{"compound": "CaC2-type barium peroxide", "system": "+1.2% (001) biaxial strain", "method": "DFT-PBEsol", "remark": "doubtful", "shortest distance from Ba to its first shell of neighbours [Å]": 2.617}